First-principles data

[PBEsol ΔSCF on r2SCAN+rVV10 geometries] O-covered Ir(111) (0.25 ML, fcc sites, 2×2), surface Ir atom (bonded to 9 Ir, and to 2 C of the adsorbate; 1.1 Å below the adsorbate-free surface's top heavy atom; one of 2 alike) beside intact adsorbed benzene, adsorbed at a surface density of 0.98 × 10¹⁴ per cm² (remark: its lab check passed, but had no case like this; a bond of the surface opens): binding energy of the Ir 4f7/2 photoemission line (zero at the Fermi level, calibrated using one measured line) = 60.70 eV, binding energy offset of the iridium 4f7/2 photoemission peak from the substrate's own peak = -0.10 eV